[r2SCAN on HSE06 geometries] monoclinic HfO2 in P21/c, Sn on Hf's site next to Zr on Hf's site, charge -1, spin 1/2, about C1 symmetry, nucleus: Hf with 7 O at 2.06 to 2.23 Å, 4.0 Å from the atom with the most spin (remark: this charge is never the stable one): Voronoi atomic spin population ρ = 0.009 electrons